First-principles data

Compound & Functional & Remark & Result \\
\hline
N2O(ads) → N2(ads) + O(ads) on the Cu(111) surface & rev-vdW-DF2 & this method missed its lab check; the saddle is mainly another motion than the bond's breaking & forward barrier E_a,fwd, referenced to the adsorbed reactant 0.28 eV; transition-state energy relative to the gas-phase reactant 0.13 eV \\
NO* → N* + O* on Ni/Si-terminated NiSi(111) & optB88-vdW//rev-vdW-DF2 & the same calculation in rev-vdW-DF2 missed its lab check & forward barrier E_a,fwd, referenced to the adsorbed reactant 0.11 eV \\
the reaction OH* → H* + O* on Mo/Si-terminated tetragonal MoSi2(110) & optB88-vdW//rev-vdW-DF2 & the same calculation in rev-vdW-DF2 missed its lab check & forward barrier E_a,fwd, referenced to the adsorbed reactant 0.77 eV \\
the reaction AlH(CH3O)* → AlH* + CH3O* on Al-terminated Al3Ta(110) & optB88-vdW//rev-vdW-DF2 & the same calculation in rev-vdW-DF2 missed its lab check; the saddle has no imaginary mode on a rigid slab; the top lies below the separated reactants or products & forward barrier E_a,fwd, referenced to the adsorbed reactant 0.61 eV \\
HCHO* → HCO* + H* on Al/Ir-terminated IrAl(110) & rev-vdW-DF2 & this method missed its lab check & forward barrier E_a,fwd, referenced to the adsorbed reactant 0.56 eV; transition-state energy relative to the gas-phase reactant -0.80 eV \\
Rh(CH2CHCH2)* ⟶ Rh(CH2CHCH)* + H* at the Si-terminated (011) facet of RhSi (MnP structure type, lattice constants b < a < c) & optB88-vdW//rev-vdW-DF2 & the same calculation in rev-vdW-DF2 missed its lab check; the barrier may be too low, as DFT didn't follow the whole path & forward barrier E_a,fwd, referenced to the adsorbed reactant 1.22 eV \\
the reaction Al(N(CH3)2)3* → Al(N(CH3)2)2* + N(CH3)2* on Al/Ni-terminated NiAl(110) & r2SCAN+rVV10//rev-vdW-DF2 & the same calculation in rev-vdW-DF2 missed its lab check & forward barrier E_a,fwd, referenced to the adsorbed reactant 0.75 eV; transition-state energy relative to the gas-phase reactant -2.01 eV \\
reaction Pt(MeCp)(CH3)2* → Pt(MeCp)(CH3)* + CH3* on Pt(111) & optB88-vdW//rev-vdW-DF2 & the same calculation in rev-vdW-DF2 missed its lab check & forward barrier E_a,fwd, referenced to the adsorbed reactant 0.77 eV \\